LaRh6Ge3As (P-6m2), Pb substituting for Ge, 1 in 9; HSEsol; DOS near EF (about ±0.4 eV): 0.255 states/eV per atom
RuCo5Al6 (010) surface (Cmmm), d_slab = 12.1 Å; r²SCAN; average nearest-neighbor distance ⟨dNN⟩: 2.437 Å; geometric slab thickness excluding atomic radii: 10.25 Å; minimum atomic pair distance r_min: 2.386 Å
La2ZnGa2 (C2/m), neutral H_i, pure-element reservoirs, 30-atom supercell; r²SCAN; energy of formation: -0.98 eV
Ta4VMoC4 (P-1), neutral Ta vacancy (site 1 of 2), 30-atom cell, from the pure elements; PBEsol; energy of formation: 3.82 eV
MnS2 (R-3m), freestanding sheet, 4-layer-thick film; HSE06; highest spin moment of any atom: 3.433 μB
vacancy-ordered double perovskite Cs2SnBr6 (Fm-3m), (111) surface, 6.2 Å film; r²SCAN+D3(BJ); valence band maximum below the vacuum level: 6.59 eV
Hf2ZrNbN4 (P4/mmm), neutral Nb_Hf, 32-site supercell; r²SCAN; mean radial shift ⟨Δr⟩ of the defect's first neighbours (negative if inward): 0.045 Å; maximum host-atom displacement: 0.054 Å
ilmenite NiTiO3 (11-20) surface (R-3), d_slab = 7.5 Å; HSE06 (remark: not the ground state); net magnetic moment μ: 0.40 μ_B/atom
HfNi2Si2 (I4/mmm), Pt_Ni, site fraction 1/10; SCAN (remark: doubtful: it includes the strain energy of another functional's geometry); substitutional energy: -0.42 eV
AsO2 (Pnma), freestanding sheet, 1L; LDA; valence band maximum below the vacuum level: 8.48 eV
SrSi2 (R-3m); OFR2; DOS near EF (about ±0.4 eV): 0.178 states/eV per atom
Y4ScSe4 (110) surface (I4/m), d_slab = 12.3 Å; vdW-DF-cx (remark: doubtful: it includes the strain energy of another functional's geometry); surface formation energy: 0.99 J/m²
Sc5Ir3 (P6_3/mcm), neutral Sc_Ir, 32-site supercell; r²SCAN (remark: doubtful: the result may have an error that comes from the set-up or the analysis); mean radial shift ⟨Δr⟩ of the defect's first neighbours (negative if inward): 0.098 Å
Ta2InSe2S2 (100) surface (Imm2), d_slab = 8.5 Å; r²SCAN; surface formation energy: 0.95 J/m²
BaNbP2O8 (C2/m), Cl substituting for O (site 2 of 3), 1 in 24; PBEsol; substitutional energy: 3.65 eV
GaAl2C (10-10) surface (P6_3/mmc), d_slab = 7.9 Å; HSE06; calculated E_gap: 0.00 eV
Ca2Pd (P31m); r²SCAN; a: 7.948 Å; length of lattice vector c: 4.424 Å
ordered PbS0.25Se0.75 (Pmm2), In_Pb (site 3 of 3), 12.5% In doping; HSE06; calculated occupied-unoccupied gap: 0.000 eV
ZrTaMo14 (Cmmm), neutral Mo vacancy (site 4 of 6), 32-atom cell; r²SCAN; mean radial shift ⟨Δr⟩ of the defect's first neighbours (negative if inward): -0.015 Å; maximum host-atom displacement: 0.052 Å
Ni2InSn3 (Pn-3m); HSE06; calculated E_gap: 0.00 eV
LuSeO3F (P2_1/m); r²SCAN; atomic volume: 16.0 Å³ per atom
PtNiCu2 (I4/mmm), Pd_Ni, site fraction 1/8; r²SCAN (remark: doubtful: two programs disagree under PBEsol); net spin magnetization integrated over the cell: 3.904 μB
Zr2Ti3Ni2 (C2/m); r²SCAN; DOS near EF (about ±0.2 eV): 0.973 states/eV per atom
Li2OsCl6 (R-3); r²SCAN; net magnetic moment μ: 0.22 μ_B/atom